Formula	Space group	System	Functional	Remark	Result
Ta$_{5}$N$_{6}$	P6$_{3}$/mcm, hexagonal	copper interstitial defect (Cu$_{i}$)	optB86b-vdW on r²SCAN geometries	not checked against measurements	impurity formation energy of Cu with μ_Cu = E$_{bulk}$(Cu) 2.61 eV
Al interstitial in a-TiB$_{2}$	-	seeded in the largest open-volume sites and relaxed, site-averaged	RPBE on r²SCAN geometries	not checked against measurements; a learned potential made the glass; the glass settled further at some sites	solution energy with bulk aluminum as the reference state -0.08 eV
Bi interstitial in a-SiO$_{2}$	-	net charge +1, Fermi energy at midgap, cell average over ground-state sites	r²SCAN+rVV10 on r²SCAN geometries	not checked against measurements; a learned potential made the glass	solution energy with bulk bismuth as the reference state 2.40 eV; solution energy referenced to the isolated Bi atom -0.14 eV
Mo	Im-3m, cubic	substitutional silver atom (Ag$_{Mo}$)	RPBE on r²SCAN geometries	not checked against measurements	impurity formation energy of Ag with μ_Ag = E$_{bulk}$(Ag) 1.97 eV
V$_{2}$N	P-31m, trigonal	ruthenium at the vanadium position (Ru$_{V}$)	RPBE on r²SCAN geometries	not checked against measurements	Ru impurity formation energy, referenced to bulk Ru and bulk V 1.95 eV
Ti2AlC	P63/mmc	B trapped at a vacancy of C, B next to 6 Ti, including the vacancy's formation, B taken from α-rhombohedral B, removed C referred to the pure element	PBEsol on rescaled r²SCAN geometries	not checked against measurements	solution energy without ZPE correction 1.54 eV
Ag	Fm-3m	F trapped at a vacancy, F next to 12 Ag, including the vacancy's formation, F taken from HF with release of H2	PBEsol on rescaled r²SCAN geometries	not checked against measurements; it has a very soft mode at the vacancy, so its vibrations are rough	dissolution energy with r2SCAN zero-point correction 1.42 eV
TiAl$_{3}$	I4/mmm, tetragonal	platinum at the titanium position (Pt$_{Ti}$), element-rich limits at μ$_{i}$ = μ$_{i}$(pure element) or where a vacancy formation energy reaches zero, other compounds neglected	r2SCAN	not checked against measurements	heat of solution of bulk platinum at the Ti-rich limit 0.20 eV; heat of solution of bulk platinum at the Al-rich limit -1.54 eV
Al interstitial in a-HfSiO$_{4}$	-	net charge +3, Fermi energy at midgap, cell average over ground-state sites	PBEsol on r²SCAN geometries	not checked against measurements; a learned potential made the glass	solution energy with bulk aluminum as the reference state -2.21 eV; solution energy referenced to the isolated Al atom -6.02 eV
CuAl$_{2}$	I4/mcm, tetragonal	silver at the aluminum position (Ag$_{Al}$)	RPBE on r²SCAN geometries	not checked against measurements	Ag impurity formation energy, referenced to bulk Ag and bulk Al 0.60 eV
WSi$_{2}$	I4/mmm, tetragonal	copper at the silicon position (Cu$_{Si}$)	RPBE on r²SCAN geometries	not checked against measurements; may not be converged with the cell's size	Cu impurity formation energy, referenced to bulk Cu and bulk Si 1.01 eV
an extra Na atom in amorphous Y2Si2O7	-	charge +1, Fermi level at mid-gap, mean over cells' lowest sites	DD-PBE0 on r²SCAN geometries	not checked against measurements; a learned potential made the glass; the glass settled further in some cells	solution energy referenced to the isolated Na atom -3.27 eV
Co	P6$_{3}$/mmc, hexagonal	nitrogen interstitial defect (N$_{i}$), FM, lowest-energy site, N coordinated by 6 Co, relative to N$_{2}$ gas	RPBE	this method missed its lab check on heats of solution	solution energy without ZPE correction 0.88 eV; ZPE-corrected solution energy 0.91 eV
NbC	Fm-3m, cubic	ruthenium at the carbon position (Ru$_{C}$)	optB86b-vdW on r²SCAN geometries	not checked against measurements	defect formation energy of dissolved Ru, carbon chemical potential from diamond, Ru from its bulk 4.87 eV
V$_{2}$AlC	P6$_{3}$/mmc, hexagonal	silicon at the carbon position (Si$_{C}$)	RPBE on r²SCAN geometries	not checked against measurements	defect formation energy of dissolved Si, carbon chemical potential from diamond, Si from its bulk 3.86 eV
Ru	P6$_{3}$/mmc, hexagonal	boron interstitial defect (B$_{i}$), energetically preferred site, surrounded by 6 Ru, B chemical potential set by rhombohedral α-B	r2SCAN	this method missed its lab check on heats of solution	solution energy without ZPE correction 0.97 eV